Formula; Case; Theory; Remark; Relative enthalpy ΔH with respect to AbA BcB stacking [meV per unit cell]; Spacing of the atomic planes bounding the van der Waals gap [angstrom]
bilayer of MoSSe (Se-Mo-S from the bottom) on MoSSe (S-Mo-Se from the bottom) in AbA AbA stacking; 1 GPa out-of-plane compression, bottom-to-top site notation, anions capitalized; optB86b-vdW; "not checked against measurements; sensitive to the choice of valence shells"; 98.27; 3.663